cubic K₂SeBr₆ in Fm-3m, cubic, (001) biaxial strain, ε = +0.5%; PBEsol; strain energy per atom 0.076 meV per atom; mean biaxial stress (tension positive) 0.101 GPa
rock-salt SrS in Fm-3m, +3.6% biaxial strain in the (110) plane; PBEsol; strain energy per atom 20.40 meV per atom; mean biaxial stress (tension positive) 3.453 GPa
rhombohedral CoZnOTe in R3m, rhombohedral, (0001) biaxial strain, ε = +0.5%; SevenNet-l3i5 (machine-learned potential); strain energy per atom 0.314 meV per atom; mean biaxial stress (tension positive) 0.603 GPa
rhombohedral ZrNbC₂ in R-3m, rhombohedral, +0.75% strain applied along the [0001] axis; optB88-vdW (remark: doubtful: it includes the strain energy of another functional's geometry); strain energy per atom 0.214 meV per atom
In5AlN6 in P-4m2, +2.25% biaxial strain in the (001) plane; PBEsol; strain energy per atom 6.128 meV per atom; mean biaxial stress (tension positive) 3.076 GPa
orthorhombic SnSi₂Ge₃ in Imm2, orthorhombic, (001) biaxial strain, ε = -2.4%; SevenNet-0 (machine-learned potential); strain energy per atom 6.472 meV per atom; mean biaxial stress (tension positive) -1.836 GPa
monoclinic InAl₃O₆ in Cm, monoclinic, (010) biaxial strain, ε = +1.6%; MACE-MPA-0 (machine-learned potential); strain energy per atom 5.670 meV per atom; mean biaxial stress (tension positive) 5.122 GPa
trigonal Te in P3₁21, trigonal, (0001) biaxial strain, ε = +1%; PBEsol+D3(BJ); strain energy per atom 1.326 meV per atom; mean biaxial stress (tension positive) 0.587 GPa
t-ZrO₂, +1% strain applied along the [110] axis; PBEsol; strain energy per atom 1.354 meV per atom; uniaxial tensile stress (negative in compression) 4.206 GPa
InGa3Al4N8 in Cm, +1% uniaxial strain along [001]; PET-OMAD-S (machine-learned potential); strain energy per atom 0.913 meV per atom; uniaxial tensile stress (negative in compression) 2.585 GPa
orthorhombic SnSi₁₁ in C222, orthorhombic, (001) biaxial strain, ε = +0.8%; PBEsol (remark: doubtful); strain energy per atom 1.523 meV per atom
ilmenite-type LiNbO₃ in R-3, rhombohedral, (0001) biaxial strain, ε = -1.2%; PBE; strain energy per atom 3.301 meV per atom; mean biaxial stress (tension positive) -3.502 GPa
monoclinic HfVO₄ in P2₁, monoclinic, (010) biaxial strain, ε = +1%; PET-OMat-S (machine-learned potential); strain energy per atom 1.859 meV per atom; mean biaxial stress (tension positive) 2.549 GPa
B-phase VO₂, +1.6% biaxial (001) strain at constant perpendicular cell length; PET-OMat-S (machine-learned potential); strain energy per atom 6.621 meV per atom; mean biaxial stress (tension positive) 5.176 GPa
InGaPSb in Pmm2, +1.2% biaxial strain in the (100) plane; PBE; strain energy per atom 2.671 meV per atom; mean biaxial stress (tension positive) 1.303 GPa
triclinic InGaAl₂S₅O in P1, triclinic, (001) biaxial strain, ε = -3%; SevenNet-l3i5 (machine-learned potential); strain energy per atom 14.08 meV per atom; mean biaxial stress (tension positive) -3.946 GPa
trigonal SnSi₄C₅ in P3m1, trigonal, (0001) biaxial strain, ε = -3.6%; PBEsol; strain energy per atom 50.35 meV per atom; mean biaxial stress (tension positive) -20.74 GPa
tetragonal Co₂ZrSi₂ in I4/mmm, tetragonal, (001) biaxial strain, ε = -3%; PET-OMAD-S (machine-learned potential); strain energy per atom 26.33 meV per atom; mean biaxial stress (tension positive) -11.22 GPa
GeSi5C5Sn in P3m1, -1% biaxial strain in the (0001) plane; PET-OMat-S (machine-learned potential); strain energy per atom 2.260 meV per atom; mean biaxial stress (tension positive) -2.747 GPa
sinoite (Si₂N₂O), (001) biaxial strain, ε = -1%; LDA; strain energy per atom 2.406 meV per atom; mean biaxial stress (tension positive) -3.124 GPa
trigonal Ba₂ZrTiS₆ in P-3m1, trigonal, (11-20) biaxial strain, ε = -3.6%; PBEsol; strain energy per atom 19.52 meV per atom; mean biaxial stress (tension positive) -3.740 GPa
MgHgZn2S4 in P3m1, -1.2% biaxial strain in the (0001) plane; PBE; strain energy per atom 2.311 meV per atom; mean biaxial stress (tension positive) -1.319 GPa
rhombohedral In₆WO₁₂ in R-3, rhombohedral, -1% strain applied along the [11-20] axis; PBEsol; strain energy per atom 0.668 meV per atom; uniaxial tensile stress (negative in compression) -1.530 GPa
Al2AsSb in R3m, +1% biaxial strain in the (11-20) plane; PBE; strain energy per atom 1.876 meV per atom; mean biaxial stress (tension positive) 1.183 GPa